First-principles data

vdW-DF3-opt1 gives Ga$_2$AlBP$_4$ in P3m1 an energy of formation of -0.3 eV/atom. DFT (r2SCAN) gives TiPd$_4$ in I4/m an energy of formation of -0.5 eV/atom. MACE-MPA-0 (machine-learned potential) gives Ir$_2$NiCuAl$_4$ in Cmmm an energy of formation of -0.7 eV/atom. DFT (LDA) predicts that Sc$_2$In$_3$YN$_6$ in C2/m (remark: doubtful: it includes the strain energy of another functional's geometry) has an energy of formation of -1.3 eV/atom. hybrid DFT (HSE06) gives Ga4PNSb2 in Pmm2 an energy of formation of -0.1 eV/atom. hybrid DFT (HSE06) gives Sr$_2$Bi$_3$ in Immm an energy of formation of -0.8 eV/atom. MS1 gives CsNa$_2$BN$_2$ in I4/mmm an energy of formation of -0.5 eV/atom. TPSS gives TiRuIrPt in Pmmm an energy of formation of -0.6 eV/atom. hybrid DFT (HSE06) gives NbTi2Mo5 in I4/mmm (remark: doubtful: it includes the strain energy of another functional's geometry) an energy of formation of 0.0 eV/atom. DFT (PBEsol) gives Y$_3$CuNi$_2$ in P4/mmm an energy of formation of -0.3 eV/atom. MS-PBEl gives Ba$_4$BiTe$_2$I in I4/mmm an energy of formation of -1.7 eV/atom. PET-MAD-S 1.6 (machine-learned potential) predicts that Sr$_2$GeN$_2$F$_2$ in P$\bar{3}$m1 has an energy of formation of -2.0 eV/atom.